baddeleyite-type titania (space group P2₁/c), under biaxial strain of -0.8% in the (001) plane
functional: GGA-PBE
strain energy: 1.532 meV per atom
mean biaxial stress (tension positive): -3.084 GPa

chalcopyrite zinc germanium arsenide (space group I4̄2d), -1% uniaxial strain parallel to [001]
functional: CHGNet 0.3.0 (machine-learned potential)
strain energy: 0.140 meV per atom
uniaxial stress (+ tensile, − compressive): -0.164 GPa

ordered Hf₀.₂₅Ti₀.₇₅O₂ (space group Cm), -1.5% biaxial strain parallel to (100), zero out-of-plane strain
functional: PW91
strain energy: 7.288 meV per atom
mean biaxial stress (tension positive): -6.295 GPa

3R-silver indium oxide, under biaxial strain of -3.6% in the (101̄0) plane
functional: PET-OMAD-S (machine-learned potential)
strain energy: 31.87 meV per atom
mean biaxial stress (tension positive): -9.938 GPa

ZnS (zinc sulphide) (space group P3m1), +2.4% uniaxial strain parallel to [11̄00]
functional: Stillinger-Weber (force field)
strain energy: 2.071 meV per atom
uniaxial stress (+ tensile, − compressive): 1.436 GPa

ordered Ge₁.₅Si₁.₅N₄ (space group R3), under biaxial strain of -2.4% in the (0001) plane
functional: GGA-PBE
remark: doubtful
strain energy: 20.47 meV per atom

NiSb₂Te₄, atomically thin sheet, in-plane strain: +3%, biaxial
functional: PET-OMat-S (machine-learned potential)
strain energy: 11.66 meV per atom
mean in-plane stress (σxx + σyy)/2 (negative in compression): 2.777 N/m

TaMo5 (space group P2/m), +1.5% uniaxial strain along [010]
functional: SevenNet-l3i5 (machine-learned potential)
strain energy: 1.565 meV per atom
uniaxial stress (+ tensile, − compressive): 2.055 GPa

LiAlSn2O6 (space group R3), +2.4% biaxial strain in the (0001) plane, other dimensions held
functional: GGA-PBEsol
strain energy: 13.82 meV per atom
mean biaxial stress (tension positive): 8.743 GPa

InGaPAs (space group P-4m2), -2.4% biaxial strain in the (110) plane
functional: GGA-PBEsol
strain energy: 9.415 meV per atom
mean biaxial stress (tension positive): -2.634 GPa

Ba₂AlTaO₆ (barium aluminum tantalate) (space group P4/mmm), under biaxial strain of +2% in the (001) plane
functional: GGA-PBEsol
strain energy: 10.27 meV per atom
mean biaxial stress (tension positive): 6.387 GPa

ordered Sn₀.₅Ge₀.₅O₂ (space group Cmmm), uniaxial [010] strain of +1.5%, laterally clamped
functional: r²SCAN
strain energy: 3.202 meV per atom
uniaxial stress (+ tensile, − compressive): 6.811 GPa

alpha-beryllia, -1.6% uniaxial strain parallel to [0001]
functional: PET-OMAD-S+D3(BJ) (machine-learned potential)
strain energy: 2.561 meV per atom
uniaxial stress (+ tensile, − compressive): -7.454 GPa

Ti2CGe MAX phase (space group P63/mmc), +2% uniaxial strain along [0001]
functional: r²SCAN
strain energy: 4.179 meV per atom
uniaxial stress (+ tensile, − compressive): 5.078 GPa

ordered Sn₀.₅Ge₀.₅ (space group Imm2), +3.6% uniaxial strain parallel to [010]
functional: PET-OMAD-S (machine-learned potential)
strain energy: 6.823 meV per atom
uniaxial stress (+ tensile, − compressive): 2.017 GPa

GeSi2N4 (space group Cc), -2% uniaxial strain along [001]
functional: MACE-MPA-0 (machine-learned potential)
strain energy: 5.735 meV per atom
uniaxial stress (+ tensile, − compressive): -8.944 GPa

Zr₂GeSiO₈ (space group I4̄), under biaxial strain of +3% in the (110) plane
functional: GGA-PBE
strain energy: 18.48 meV per atom
mean biaxial stress (tension positive): 9.383 GPa

wurtzite aluminum nitride (space group P6₃mc), +1.5% biaxial strain parallel to (0001), zero out-of-plane strain
functional: GGA-PBE
strain energy: 7.092 meV per atom
mean biaxial stress (tension positive): 7.060 GPa

silicon-XII, uniaxial [0001] strain of +1%, laterally clamped
functional: r²SCAN
strain energy: 0.827 meV per atom
uniaxial stress (+ tensile, − compressive): 1.470 GPa

PbSi₅N₈ (space group R3̄m), under biaxial strain of +1.5% in the (0001) plane
functional: GFN1-xTB (tight binding)
strain energy: 6.195 meV per atom
mean biaxial stress (tension positive): 6.610 GPa

Co₃NiCu₂ (space group Cm), +2% uniaxial strain parallel to [010]
functional: EAM (force field)
strain energy: 2.236 meV per atom
uniaxial stress (+ tensile, − compressive): 2.987 GPa

HfZrGe₂O₈ (space group I4̄), under biaxial strain of +1% in the (100) plane
functional: GGA-PBE
strain energy: 2.303 meV per atom
mean biaxial stress (tension positive): 3.508 GPa

CaSc2Si2O8 (space group P-3c1), -2.4% biaxial strain in the (0001) plane
functional: rigid-ion Morse (force field)
strain energy: 8.784 meV per atom
mean biaxial stress (tension positive): -3.912 GPa

Ga₂AlP₃ (space group I4̄m2), under biaxial strain of +0.75% in the (001) plane
functional: MACE-MPA-0 (machine-learned potential)
strain energy: 0.851 meV per atom
mean biaxial stress (tension positive): 0.869 GPa